Relaxed structures from a DFT study of these cases:
- a Si vacancy with added 3 H near the interface of SiO2 on Si(001) (model 2)
- a Si vacancy near the interface of SiO2 on Si(001) (model 2)

They can include metastable forms and reference structures, such as a clean host or a free molecule. Learned potentials proposed many of the starting structures, and made any amorphous part.

A periodic cell (H9O84Si166, net moment 1 μB), relaxed in r2SCAN:
259
Lattice="12.1738 0 0 0 12.1738 0 0.0833 -0.0539 29.9199" pbc="T T T"
H 12.098 8.178 0.067
Si 9.046 6.95 0.218
Si 7.015 10.748 0.552
Si 4.088 5.242 0.665
O 7.829 7.936 0.669
Si 0.913 0.413 0.823
O 8.576 5.576 0.936
H 3.503 1.227 1.119
Si 10.042 3.011 1.101
O 3.826 6.79 1.058
Si 11.139 7.757 1.102
O 2.019 11.421 1.143
Si 4.888 1.756 1.223
Si 0.005 4.1 1.227
Si 10.889 11.648 1.269
Si 7.292 8.841 1.948
O 2.957 9.097 1.888
Si 6.124 0.052 2.221
Si 8.707 4.589 2.239
Si 1.109 2.335 2.309
Si 4.712 3.755 2.373
Si 3.51 7.646 2.414
Si 9.895 1.152 2.491
Si 12.027 6.068 2.474
Si 10.965 9.658 2.474
Si 2.486 10.563 2.456
Si 6.71 4.266 3.544
Si 5.558 7.996 3.506
Si 7.904 0.661 3.647
Si 9.004 9.19 3.632
Si 4.323 11.497 3.617
Si 2.933 3.005 3.687
Si 1.768 6.677 3.711
Si 10.243 5.458 3.83
Si 0.608 10.226 3.833
Si 11.62 1.814 3.886
Si 6.096 6.122 4.901
Si 3.648 1.162 4.985
Si 7.274 2.47 5.006
Si 4.903 9.711 5.014
Si 8.462 10.994 5.032
Si 2.36 4.837 5.056
Si 9.604 7.349 5.054
Si 0.021 12.108 5.14
Si 10.937 3.656 5.17
Si 1.189 8.433 5.172
Si 4.257 5.476 6.314
Si 1.865 0.566 6.431
Si 5.452 1.816 6.372
Si 9.075 3.034 6.438
Si 7.818 6.704 6.414
Si 11.469 7.888 6.437
Si 3.069 9.097 6.405
Si 6.662 10.36 6.406
Si 10.309 11.543 6.418
Si 0.586 4.271 6.493
Si 4.848 3.656 7.723
Si 3.639 7.272 7.744
Si 6.049 -0.011 7.767
Si 9.705 1.197 7.778
Si 1.219 2.403 7.784
Si 8.457 4.873 7.777
Si 12.109 6.091 7.823
Si 7.225 8.533 7.77
Si 10.907 9.723 7.79
Si 2.454 10.919 7.784
Si 7.883 0.58 9.12
Si 11.554 1.788 9.136
Si 3.04 3.034 9.128
Si 6.64 4.256 9.141
Si 1.8 6.715 9.127
Si 5.408 7.92 9.14
Si 9.055 9.134 9.112
Si 0.597 10.324 9.121
Si 10.282 5.467 9.156
Si 4.246 11.543 9.167
Si 3.639 1.203 10.512
Si 7.249 2.389 10.465
Si 10.909 3.619 10.485
Si 2.432 4.883 10.462
Si 6.029 6.111 10.486
Si 9.646 7.325 10.465
Si 1.198 8.527 10.524
Si 8.489 10.945 10.503
Si 12.165 12.126 10.506
Si 4.791 9.707 10.555
Si 9.069 2.97 11.813
Si 0.612 4.242 11.791
Si 7.84 6.746 11.84
Si 11.461 7.984 11.798
Si 6.646 10.362 11.843
Si 1.826 0.541 11.873
Si 5.459 1.799 11.888
Si 4.231 5.484 11.864
Si 10.342 11.508 11.875
Si 2.978 9.087 11.983
Si 11.861 6.029 13.008
Si 1.218 2.416 13.132
Si 8.378 4.827 13.064
Si 9.693 1.153 13.197
Si 4.883 3.667 13.206
Si 7.311 8.611 13.222
Si 3.608 7.22 13.321
Si 10.969 9.737 13.343
Si 6.011 12.125 13.264
Si 2.409 10.931 13.37
H 0.72 6.994 13.764
Si 11.552 1.867 14.445
Si 10.119 5.443 14.434
Si 3.074 2.928 14.464
Si 5.505 7.943 14.54
Si 7.864 0.515 14.569
Si 6.69 4.291 14.593
Si 9.108 9.192 14.684
Si 0.596 10.382 14.808
Si 4.263 11.479 14.757
Si 1.804 6.552 14.868
H 2.658 4.031 15.36
Si 7.406 2.42 15.828
Si 10.89 3.685 15.761
Si 9.416 7.17 15.848
H 3.667 5.611 15.923
Si 6.41 6.263 15.902
Si 12.139 0.222 15.993
Si 3.688 1.249 15.961
Si 1.15 8.453 16.143
Si 4.893 9.591 16.122
Si 8.508 11.011 16.136
Si 0.373 5.174 16.392
O 7.913 6.73 16.492
Si 11.492 7.171 17.048
Si 4.362 6.184 17.135
Si 10.109 0.304 17.226
Si 5.588 1.977 17.186
Si 9.333 2.606 17.176
Si 1.76 1.098 17.293
Si 3.262 8.323 17.361
O 1.419 4.515 17.477
Si 6.785 10.005 17.522
O 5.416 3.407 17.947
H 2.081 0.098 18.338
O 5.942 0.902 18.351
Si 1.631 3.212 18.427
O 9.063 3.359 18.628
Si 4.38 4.409 18.679
O 11.284 7.436 18.666
O 10.46 9.972 18.748
O 3.092 8.605 18.975
Si 6.032 11.611 19.019
O 3.084 3.515 19.091
Si 10.655 11.509 19.259
Si 7.296 8.476 19.374
O 6.352 7.136 19.482
O 8.867 8.048 19.526
Si 10.411 8.526 19.47
O 0.516 3.247 19.601
O 4.58 11.236 19.639
O 12.18 11.717 19.8
O 5.037 4.924 20.063
Si 8.97 3.131 20.231
O 7.064 11.659 20.267
O 8.089 1.822 20.538
O 9.681 11.839 20.521
Si 5.498 6.358 20.64
Si 3.032 8.31 20.567
H 6.942 9.251 20.581
O 2.438 -0.029 20.791
O 10.436 2.832 20.82
O 11.137 8.761 20.89
Si 8.254 0.281 20.994
Si 12.024 2.889 21.028
O 8.315 4.394 21.007
O 4.172 7.23 20.997
O 1.541 7.845 20.983
Si 3.74 11.209 21.014
Si 0.855 -0.005 21.11
O 3.311 9.691 21.349
O 0.412 1.476 21.549
Si 0.101 7.966 21.72
O 6.428 5.993 21.921
O 11.68 6.476 21.86
O 0.159 3.96 22.18
O 4.641 11.713 22.248
Si 7.4 4.745 22.309
O 0.629 11.16 22.326
H 8.15 0.143 22.448
O 6.593 3.401 22.739
Si 12.024 5.338 22.938
O 0.205 8.737 23.146
O 8.287 5.176 23.599
Si 0.069 10.3 23.552
O 1.17 5.814 23.72
Si 4.631 0.014 23.788
O 4.975 1.584 23.771
O 10.709 10.762 23.794
O 10.851 5.269 24.029
Si 6.132 2.643 24.096
O 3.167 11.919 24.421
Si 9.464 4.765 24.637
O 5.729 11.419 24.675
O 7.358 1.851 24.814
O 9.596 3.154 24.768
O 8.216 10.632 24.786
O 5.606 6.36 24.949
O 0.962 10.566 24.883
O 3.247 5.2 25.01
O 6.322 8.886 24.958
Si 9.734 11.089 25.041
O 5.524 3.752 25.09
Si 1.665 5.403 25.187
O 9.676 0.526 25.272
Si 6.74 10.39 25.372
Si 8.846 1.905 25.462
Si 4.755 5.096 25.498
Si 2.398 11.004 25.502
O 0.979 3.976 25.594
Si 6.048 7.603 25.882
O 3.299 9.714 25.887
O 9.222 5.45 26.089
O 1.298 6.61 26.21
O 10.318 10.162 26.227
O 2.914 2.478 26.575
O 7.383 7.238 26.717
O 0.453 1.557 26.813
Si 1.371 2.918 26.766
O 4.857 7.913 26.93
O 2.172 11.778 26.902
O 8.74 2.228 27.039
O 6.691 10.523 27.005
O 4.739 5.164 27.115
H 3.615 2.661 27.209
Si 8.283 6.02 27.279
Si 3.73 9.002 27.287
O 12.026 8.498 27.503
Si 1.1 7.428 27.597
Si 11.137 9.87 27.577
Si 0.906 0.238 27.675
O 7.308 4.812 27.772
O 12.017 11.207 27.849
O 2.432 8.295 27.94
O 5.432 2.918 28.088
O 1.106 3.704 28.139
Si 5.771 4.511 28.158
O 5.51 0.294 28.265
O 4.416 10.059 28.318
Si 5.834 10.866 28.368
O 9.27 0.149 28.502
O 9.145 6.594 28.53
Si 8.861 1.717 28.551
O 0.92 6.284 28.748
O 10.01 9.788 28.766
Si 5.855 1.673 29.05
O 1.254 0.756 29.175
O 7.447 1.817 29.324
Si 1.296 4.785 29.302
O 9.867 2.645 29.409
O 5.478 5.129 29.615
Si 9.384 11.089 29.588
O 2.871 4.7 29.744

A periodic cell (H9O84Si166, charge +1), relaxed in r2SCAN:
259
Lattice="12.1738 0 0 0 12.1738 0 0.0833 -0.0539 29.9199" pbc="T T T"
H 12.097 8.178 0.068
Si 9.042 6.952 0.218
Si 7.012 10.749 0.548
Si 4.084 5.242 0.661
O 7.826 7.94 0.667
Si 0.907 0.412 0.819
O 8.567 5.582 0.942
H 3.496 1.226 1.123
Si 10.037 3.012 1.096
O 3.821 6.79 1.056
Si 11.134 7.757 1.1
O 2.013 11.422 1.142
Si 4.881 1.756 1.219
Si 12.174 4.1 1.222
Si 10.883 11.648 1.267
Si 7.286 8.844 1.943
O 2.95 9.097 1.889
Si 6.119 0.053 2.216
Si 8.701 4.588 2.236
Si 1.101 2.335 2.305
Si 4.706 3.755 2.37
Si 3.504 7.645 2.41
Si 9.889 1.153 2.489
Si 12.02 6.067 2.47
Si 10.96 9.658 2.471
Si 2.48 10.564 2.453
Si 6.703 4.263 3.542
Si 5.553 7.995 3.502
Si 7.897 0.661 3.643
Si 8.998 9.19 3.628
Si 4.319 11.497 3.612
Si 2.926 3.004 3.682
Si 1.761 6.676 3.706
Si 10.237 5.457 3.827
Si 0.602 10.226 3.83
Si 11.613 1.815 3.882
Si 6.09 6.121 4.895
Si 3.641 1.161 4.979
Si 7.265 2.468 5.005
Si 9.597 7.348 5.048
Si 4.898 9.711 5.008
Si 8.456 10.995 5.027
Si 2.354 4.837 5.05
Si 0.014 12.108 5.135
Si 10.93 3.655 5.166
Si 1.184 8.432 5.166
Si 4.251 5.476 6.307
Si 1.858 0.564 6.425
Si 5.443 1.813 6.369
Si 9.067 3.034 6.435
Si 7.811 6.703 6.408
Si 11.461 7.888 6.429
Si 3.063 9.096 6.398
Si 6.657 10.359 6.4
Si 10.302 11.545 6.413
Si 0.58 4.271 6.487
Si 4.84 3.657 7.717
Si 3.634 7.272 7.736
Si 9.698 1.198 7.774
Si 1.212 2.403 7.775
Si 8.448 4.873 7.773
Si 12.102 6.091 7.815
Si 7.218 8.533 7.764
Si 10.899 9.724 7.781
Si 2.447 10.918 7.778
Si 6.042 12.159 7.764
Si 7.876 0.579 9.115
Si 11.549 1.79 9.128
Si 3.033 3.031 9.12
Si 6.632 4.254 9.138
Si 10.275 5.469 9.148
Si 1.793 6.716 9.116
Si 5.402 7.919 9.134
Si 9.048 9.137 9.104
Si 0.588 10.325 9.111
Si 4.238 11.537 9.164
Si 3.641 1.203 10.503
Si 7.241 2.387 10.461
Si 10.903 3.623 10.478
Si 2.424 4.884 10.45
Si 6.023 6.112 10.482
Si 9.635 7.327 10.456
Si 1.189 8.526 10.513
Si 8.48 10.944 10.497
Si 12.161 12.128 10.495
Si 4.786 9.701 10.556
Si 9.066 2.967 11.805
Si 0.612 4.237 11.787
Si 7.831 6.751 11.835
Si 11.449 7.994 11.788
Si 6.639 10.366 11.842
Si 1.828 0.538 11.855
Si 5.455 1.796 11.889
Si 4.224 5.467 11.858
Si 10.336 11.513 11.86
Si 2.96 9.087 11.983
Si 8.367 4.826 13.049
Si 11.869 6.042 12.992
Si 1.228 2.409 13.12
Si 9.688 1.151 13.191
Si 4.882 3.663 13.211
Si 7.287 8.609 13.218
Si 3.597 7.204 13.314
Si 10.959 9.749 13.333
Si 6.009 12.127 13.269
Si 2.412 10.94 13.365
H 0.624 7.083 13.825
Si 11.566 1.849 14.423
Si 10.108 5.448 14.412
Si 3.073 2.925 14.468
Si 7.864 0.523 14.572
Si 6.697 4.29 14.596
Si 5.491 7.938 14.558
Si 9.089 9.221 14.675
Si 1.776 6.603 14.835
Si 0.592 10.405 14.791
Si 4.26 11.485 14.761
H 2.638 4.023 15.364
Si 10.947 3.697 15.713
Si 7.44 2.433 15.838
Si 9.411 7.199 15.818
H 3.711 5.577 15.938
Si 6.422 6.259 15.908
Si 12.152 0.232 16
Si 3.707 1.259 15.969
Si 1.158 8.491 16.143
Si 4.88 9.596 16.132
Si 8.501 11.027 16.146
Si 0.444 5.181 16.413
O 7.936 6.725 16.482
Si 11.502 7.206 17.052
Si 10.126 0.309 17.23
Si 5.616 1.983 17.199
Si 9.386 2.639 17.18
Si 4.376 6.169 17.153
Si 1.778 1.104 17.301
Si 3.266 8.309 17.387
O 1.419 4.538 17.549
Si 6.779 10.008 17.54
O 5.446 3.414 17.959
H 2.088 0.103 18.348
O 5.944 0.898 18.355
Si 1.649 3.201 18.466
O 9.125 3.404 18.621
Si 4.404 4.401 18.703
O 11.291 7.41 18.667
O 10.493 9.954 18.736
O 3.083 8.583 18.992
Si 6.022 11.613 19.04
O 3.112 3.497 19.102
Si 10.662 11.494 19.259
Si 7.306 8.476 19.387
O 6.349 7.147 19.495
O 8.878 8.036 19.497
Si 10.421 8.514 19.473
O 0.54 3.217 19.638
O 4.566 11.235 19.64
O 12.18 11.724 19.801
O 5.051 4.927 20.081
Si 8.991 3.142 20.223
O 7.044 11.667 20.292
O 8.113 1.816 20.456
O 9.665 11.804 20.502
Si 3.03 8.303 20.593
H 6.986 9.258 20.597
Si 5.507 6.363 20.663
O 2.431 -0.029 20.795
O 10.445 2.832 20.834
O 11.14 8.741 20.891
Si 8.258 0.293 20.98
O 8.317 4.39 21
O 4.177 7.228 21.014
O 1.54 7.836 21.001
Si 3.734 11.211 21.025
Si 0.851 -0.02 21.125
Si 12.031 2.871 21.065
O 3.31 9.691 21.355
O 0.395 1.45 21.585
Si 0.098 7.947 21.74
O 6.447 5.996 21.93
O 11.681 6.455 21.86
O 0.172 3.945 22.207
Si 7.411 4.738 22.315
O 0.629 11.116 22.313
O 4.639 11.718 22.25
H 8.175 0.208 22.438
O 6.6 3.393 22.73
Si 12.031 5.33 22.954
O 0.186 8.717 23.163
O 8.301 5.164 23.599
Si 12.237 10.285 23.561
O 1.177 5.822 23.723
Si 4.629 0.017 23.794
O 4.975 1.586 23.771
O 10.708 10.764 23.793
O 10.859 5.266 24.042
Si 6.137 2.64 24.095
O 3.163 11.917 24.419
Si 9.472 4.758 24.648
O 5.728 11.42 24.675
O 7.365 1.846 24.804
O 9.605 3.148 24.776
O 8.215 10.636 24.78
O 5.611 6.362 24.947
O 0.964 10.558 24.882
O 3.255 5.196 25.003
O 6.324 8.887 24.958
Si 9.733 11.086 25.044
O 5.537 3.756 25.085
Si 1.675 5.404 25.19
O 9.68 0.523 25.279
Si 6.741 10.391 25.372
Si 8.848 1.901 25.465
Si 4.763 5.097 25.495
Si 2.398 11.001 25.504
O 0.985 3.978 25.59
Si 6.051 7.604 25.882
O 3.301 9.713 25.887
O 9.223 5.447 26.094
O 1.309 6.61 26.214
O 10.316 10.153 26.225
O 2.913 2.473 26.575
O 7.386 7.238 26.718
O 0.451 1.558 26.808
Si 1.372 2.917 26.762
O 4.858 7.912 26.93
O 2.169 11.775 26.902
O 8.727 2.225 27.041
O 6.693 10.525 27.004
O 4.742 5.163 27.112
H 3.615 2.664 27.206
Si 8.282 6.021 27.282
Si 3.731 9 27.287
O 12.028 8.498 27.504
Si 1.103 7.429 27.599
Si 11.136 9.867 27.576
Si 0.901 0.238 27.671
O 7.31 4.814 27.778
O 12.011 11.209 27.846
O 2.434 8.296 27.944
O 5.434 2.919 28.087
O 1.104 3.704 28.135
Si 5.772 4.512 28.158
O 5.507 0.294 28.264
O 4.417 10.058 28.318
Si 5.832 10.867 28.364
O 9.267 0.147 28.501
O 9.146 6.595 28.533
Si 8.854 1.714 28.551
O 0.918 6.285 28.75
O 10.009 9.785 28.767
Si 5.853 1.673 29.048
O 1.247 0.756 29.173
O 7.444 1.812 29.331
Si 1.293 4.785 29.297
O 9.863 2.643 29.408
O 5.475 5.129 29.615
Si 9.381 11.087 29.584
O 2.866 4.697 29.746

A periodic cell (H9O84Si166, charge +1), relaxed in r2SCAN:
259
Lattice="12.1738 0 0 0 12.1738 0 0.0833 -0.0539 29.9199" pbc="T T T"
H 12.118 8.166 0.061
Si 9.057 6.932 0.203
Si 7.028 10.735 0.545
Si 4.114 5.236 0.656
O 7.845 7.92 0.662
Si 0.925 0.401 0.831
O 8.592 5.561 0.931
H 3.518 1.216 1.122
Si 10.062 2.997 1.1
O 3.871 6.786 1.055
Si 11.153 7.74 1.089
O 2.036 11.411 1.146
Si 4.904 1.745 1.216
Si 0.026 4.084 1.215
Si 10.902 11.633 1.269
Si 7.311 8.826 1.939
O 2.979 9.084 1.888
Si 6.141 0.04 2.215
Si 8.726 4.575 2.232
Si 1.126 2.323 2.31
Si 4.732 3.744 2.365
Si 3.537 7.633 2.41
Si 9.914 1.138 2.493
Si 12.045 6.052 2.462
Si 10.983 9.638 2.467
Si 2.505 10.549 2.454
Si 6.73 4.248 3.539
Si 5.582 7.981 3.507
Si 7.921 0.643 3.644
Si 9.023 9.168 3.625
Si 4.348 11.479 3.617
Si 2.955 2.989 3.681
Si 1.789 6.658 3.699
Si 10.265 5.44 3.822
Si 0.627 10.205 3.828
Si 11.639 1.798 3.887
Si 6.119 6.103 4.897
Si 3.669 1.144 4.979
Si 7.293 2.452 5.003
Si 2.382 4.821 5.05
Si 9.627 7.329 5.048
Si 4.932 9.693 5.018
Si 8.482 10.972 5.025
Si 0.041 12.087 5.136
Si 10.957 3.639 5.166
Si 1.215 8.411 5.165
Si 4.28 5.455 6.309
Si 1.888 0.542 6.424
Si 5.472 1.796 6.368
Si 9.096 3.015 6.436
Si 7.843 6.679 6.409
Si 11.494 7.863 6.428
Si 3.095 9.072 6.403
Si 6.695 10.334 6.414
Si 10.327 11.519 6.412
Si 0.609 4.251 6.487
Si 4.868 3.636 7.721
Si 3.667 7.247 7.744
Si 9.724 1.174 7.769
Si 1.24 2.379 7.774
Si 8.481 4.853 7.777
Si 12.132 6.067 7.818
Si 7.264 8.502 7.778
Si 10.931 9.698 7.78
Si 2.479 10.895 7.78
Si 6.076 12.144 7.764
Si 7.905 0.562 9.12
Si 11.575 1.759 9.121
Si 3.059 3.008 9.121
Si 6.664 4.231 9.14
Si 1.824 6.684 9.122
Si 5.441 7.888 9.141
Si 9.102 9.091 9.124
Si 0.618 10.299 9.111
Si 10.31 5.438 9.157
Si 4.272 11.519 9.161
Si 3.666 1.178 10.505
Si 7.27 2.371 10.474
Si 10.933 3.581 10.473
Si 2.433 4.847 10.461
Si 6.066 6.081 10.495
Si 9.711 7.288 10.496
Si 1.221 8.5 10.511
Si 4.837 9.686 10.547
Si 8.514 10.916 10.484
Si 12.186 12.101 10.493
Si 9.098 2.95 11.816
Si 0.604 4.218 11.793
Si 7.884 6.721 11.849
Si 11.537 7.934 11.848
Si 6.686 10.341 11.841
Si 1.851 0.511 11.856
Si 5.475 1.78 11.894
Si 4.245 5.441 11.851
Si 10.356 11.484 11.851
Si 2.997 9.084 11.953
Si 1.237 2.38 13.114
Si 8.447 4.816 13.084
Si 12.089 6.044 13.12
Si 9.696 1.11 13.187
Si 4.896 3.647 13.224
Si 7.344 8.588 13.223
Si 3.662 7.208 13.287
Si 10.977 9.717 13.316
Si 6.038 12.101 13.258
Si 2.427 10.907 13.36
Si 11.58 1.772 14.415
Si 10.22 5.452 14.421
Si 3.085 2.865 14.478
Si 1.647 6.768 14.496
Si 7.876 0.494 14.587
Si 6.732 4.278 14.58
Si 5.541 7.929 14.55
Si 9.137 9.188 14.696
Si 4.292 11.435 14.735
Si 0.584 10.36 14.767
H 2.656 3.911 15.447
H 1.49 5.429 15.618
Si 10.923 3.611 15.679
Si 7.42 2.42 15.83
H 3.81 5.546 15.857
Si 6.465 6.239 15.893
Si 9.458 7.159 15.855
Si 12.14 0.16 16.013
Si 3.721 1.178 15.956
Si 1.148 8.416 16.082
Si 4.902 9.573 16.123
Si 8.514 10.997 16.17
O 7.969 6.692 16.486
Si 0.559 4.583 16.745
Si 4.408 6.169 17.082
Si 5.599 1.956 17.189
Si 9.355 2.622 17.171
Si 11.463 7.333 17.188
Si 10.117 0.307 17.266
Si 1.805 0.941 17.291
Si 3.264 8.278 17.319
O 12.131 5.87 17.534
Si 6.783 9.972 17.557
O 5.335 3.349 17.987
O 6.017 0.876 18.317
Si 1.528 3.097 18.311
H 2.107 12.097 18.323
O 9.097 3.439 18.589
Si 4.325 4.43 18.631
O 11.245 7.929 18.667
O 2.918 3.669 18.917
O 3.045 8.558 18.921
Si 6.067 11.611 19.042
O 9.984 10.177 19.078
Si 7.218 8.439 19.425
Si 10.544 11.663 19.407
O 0.41 3.163 19.491
O 6.24 7.126 19.509
O 8.777 7.962 19.626
Si 10.222 8.69 19.637
O 4.597 11.298 19.648
O 12.115 11.668 19.851
O 4.905 4.92 20.053
Si 8.918 3.242 20.198
O 7.133 11.697 20.264
O 7.96 1.975 20.456
Si 2.952 8.325 20.528
H 6.852 9.253 20.606
O 9.706 0.04 20.683
Si 5.377 6.342 20.662
O 2.403 -0.001 20.758
O 10.365 2.929 20.834
O 1.433 7.936 20.919
Si 8.18 0.48 21.031
Si 11.965 2.91 20.974
O 8.254 4.508 20.96
O 4.05 7.218 20.999
O 11.006 8.835 21.031
Si 3.711 11.238 20.996
Si 0.826 0.01 21.125
O 3.274 9.712 21.27
O 0.347 1.498 21.507
Si 12.216 8.024 21.75
O 6.307 5.972 21.937
O 11.649 6.524 21.863
O 0.195 4.02 22.054
O 4.595 11.707 22.25
Si 7.359 4.778 22.304
O 0.658 11.21 22.376
H 7.98 0.398 22.479
O 6.627 3.393 22.738
Si 12.019 5.348 22.893
O 0.234 8.772 23.174
O 8.268 5.228 23.569
Si 0.082 10.335 23.589
O 4.975 1.585 23.735
O 1.152 5.81 23.697
Si 4.621 0.019 23.788
O 10.716 10.784 23.802
O 10.838 5.213 23.965
Si 6.125 2.643 24.091
O 3.166 11.939 24.444
Si 9.441 4.773 24.601
O 9.533 3.161 24.734
O 5.73 11.419 24.653
O 7.321 1.842 24.847
O 8.216 10.632 24.773
O 5.604 6.36 24.946
O 6.318 8.887 24.945
O 0.964 10.593 24.925
O 3.233 5.224 24.995
Si 9.728 11.1 25.045
O 5.498 3.759 25.059
Si 1.648 5.406 25.17
O 9.657 0.537 25.267
Si 6.738 10.39 25.359
Si 8.822 1.911 25.464
Si 4.739 5.102 25.488
Si 2.41 11.02 25.53
O 0.969 3.976 25.577
Si 6.051 7.604 25.873
O 3.31 9.725 25.894
O 9.228 5.466 26.053
O 1.274 6.612 26.19
O 10.315 10.174 26.23
O 2.928 2.5 26.505
Si 1.385 2.917 26.741
O 7.391 7.246 26.703
O 0.467 1.556 26.814
O 4.862 7.91 26.925
O 2.197 11.789 26.934
O 8.756 2.238 27.042
O 6.686 10.521 26.991
O 4.728 5.152 27.106
H 3.62 2.6 27.167
Si 8.286 6.02 27.253
Si 3.735 8.996 27.288
O 12.027 8.498 27.497
Si 1.098 7.423 27.584
Si 11.143 9.873 27.574
Si 0.912 0.241 27.686
O 7.307 4.809 27.73
O 12.026 11.207 27.849
O 2.434 8.284 27.927
O 5.445 2.905 28.07
O 1.153 3.697 28.123
Si 5.775 4.5 28.135
O 5.517 0.284 28.265
O 4.424 10.046 28.326
Si 5.84 10.856 28.362
O 9.28 0.144 28.499
Si 8.873 1.713 28.549
O 9.148 6.576 28.516
O 0.925 6.274 28.733
O 10.02 9.783 28.767
Si 5.868 1.667 29.041
O 1.253 0.76 29.187
O 7.458 1.811 29.321
Si 1.316 4.779 29.288
O 9.883 2.633 29.411
O 5.497 5.111 29.599
Si 9.394 11.084 29.585
O 2.884 4.707 29.752
